Computed values

Within PBEsol + transition-state theory with r²SCAN vibrations, Ni5Al3 (Cmmm) (stoichiometric crystal, with the a axis shorter than b) (remark: the same calculation in r2SCAN missed its lab check on diffusion in compounds; a lower path may exist) is found to have a -d ln D/d(1/k_BT) at 300 °C, D being the net-transport (not tracer) diffusivity of Al along b of 3.66 eV, a log10 of the mass-transport (non-tracer) diffusion coefficient of Al along the b axis in cm²/s at 100 °C of -49.1, a log10 of the mass-transport (non-tracer) diffusion coefficient of Al along the b axis in cm²/s at 300 °C of -31.9 and a log10 of the mass-transport (non-tracer) diffusion coefficient of Al along the b axis in cm²/s at 400 °C of -27.1.